LaIrSiN (space group P4/nmm) was studied in DFT (r2SCAN), where its a equals 4.017 angstrom and its c-axis lattice parameter equals 8.221 angstrom.